Task: estimate the LDA result for In replacing Bi (In(Bi)) in La₄GeBiTe₂ [P2/m] (1/4 substitution).
Answer: density of states within about 0.4 eV of the Fermi energy 0.360 states/eV per atom

Q: What does mBEEF give for Zn replacing Pt (Zn(Pt)) in PtMn₃Nb₂ [R3̄m] (1/4 substitution)?
A: The density of states within about 0.4 eV of the Fermi energy is 0.980 states/eV per atom.